First-principles data

## m-HfO₂, complex of substitutional Ta on the Hf site and substitutional C on the O site
DFT-HSE06 results
remark: C_O–Ta_Hf(+7) may not be converged
metastable (7+/6+) charge transition level above the VBM: 1.95 eV
metastable (7+/6+) charge transition level below the CBM: 3.73 eV